DFT results

Formula & Symmetry & Theory & Minimum vertical band gap from one-shot GW with spin-orbit coupling [eV] & Computed energy of the minimum direct gap above E$_{g}$ in G₀W₀ with SO coupling [eV] \\
\hline
AlSiCN & P3m1 & G0W0@r2SCAN & 1.94 & 0.00 \\
CaWO4 & I41/a & G0W0@r2SCAN (with r2SCAN's spin-orbit coupling added) & 6.53 & 0.00 \\